Task: estimate the CCSD(T)//ωB97X-D3(BJ) result for the gas-phase ion-pair formation e⁻ + SbMe2 → SbMe⁺ + CH3⁻ + e⁻ (remark: not checked against measurements).
Answer: minimum energy thermochemically required for the reaction at 0 K 10.11 eV

Task: estimate the PBE0-D3(BJ)//ωB97X-D3(BJ) result for the gas-phase dissociative electron attachment e⁻ + BCl2(OEt) → BCl2⁻ + OEt (remark: not checked against measurements; a structure keeps a stray imaginary mode).
Answer: minimum energy thermochemically required for the reaction at 0 K 4.40 eV